DFT results

Task: estimate the DFT-PBEsol result for titanium(IV) oxide(B) (+2.25% shear strain between [001] and [010]).
Answer: E$_{strained}$ − E$_{unstrained}$ 1.094 meV atom⁻¹ and tangential stress 1.313 GPa

Q: What does DFT-r2SCAN give for Ga$_{2}$S$_{2}$Te (space group I4$_{1}$md) (+1% uniaxial strain along [100]) (remark: doubtful)?
A: The hole conductivity effective mass (directional harmonic mean) is 1.732 m_e.

Q: What does MVS give for Al$_{5}$CuIrTi (space group P3m1) (+2% biaxial strain in the (0001) plane)?
A: The average DOS within approximately ±0.2 eV of the Fermi level is 0.504 states/eV per atom.

Task: estimate the PBE0 result for ScInLi$_{2}$SSe$_{3}$ (space group P1).
Answer: theoretical band gap 3.97 eV